Computed values

We ran r²SCAN on an ordered alloy with Y substituting for 1 of 8 In atoms in InP (F-43m) (cell formula In7YP8, SG F-43m, charge 0, tensile axis [111], other σij = 0) and found that its separation of the indium–phosphorus neighbours most extended by the load at 12.5% applied tensile strain is 2.870 Å, its separation of the indium–phosphorus neighbours most extended by the load at 15% applied tensile strain is 3.007 Å, its separation of the indium–phosphorus neighbours most extended by the load at 15.8% applied tensile strain is 3.059 Å, its separation of the indium–phosphorus neighbours most extended by the load at 16.2% applied tensile strain is 3.096 Å, its separation of the indium–phosphorus neighbours most extended by the load at 16.9% applied tensile strain is 3.144 Å and its separation of the indium–phosphorus neighbours most extended by the load at 17.5% applied tensile strain is 3.225 Å.